DFT results

MnPS3 (C2/m), +2.25% uniaxial strain along [010]; LDA+U; total magnetic moment per atom: 0.00 μ_B/atom
cubic W₆Cr₆B (#227); PBE; total magnetic moment per atom: 0.00 μ_B/atom
B1 chromium mononitride; PBEsol (remark: not the ground state); total magnetic moment per atom: 0.90 μ_B/atom
tetragonal SmSbTe (#129), with the lattice vectors of LaSbTe; PBE; total magnetic moment per atom: 1.81 μ_B/atom
monoclinic Ba₂Mn₃Pd₇O₁₄ (#12); r2SCAN; total magnetic moment per atom: 0.19 μ_B/atom
cubic perovskite CaFeO3 (Pm-3m); PBE; total magnetic moment per atom: 0.69 μ_B/atom
monoclinic MnZnBr₄ (#10); LDA; total magnetic moment per atom: 0.83 μ_B/atom
rhombohedral TiV₃O₆ (#146), +1% equibiaxial strain in (0001); PBEsol; total magnetic moment per atom: 0.12 μ_B/atom
rhombohedral RuCo (#166); r2SCAN; total magnetic moment per atom: 1.17 μ_B/atom
tetragonal WCo₂ (#139); PW91 (remark: doubtful); total magnetic moment per atom: 0.20 μ_B/atom
NiIBr, freestanding sheet, biaxially strained in plane by +4%; HSEsol; total magnetic moment per atom: 0.67 μ_B/atom
monoclinic BFO (#12); revPBE (remark: not the ground state); total magnetic moment per atom: 0.72 μ_B/atom; vs observed: BiFeO3 (perovskite): saturation moment per atom 0.01 μB (in a saturating field, 5 K, weak ferromagnetism of canted antiferromagnet, epitaxial film, SQUID magnetometry)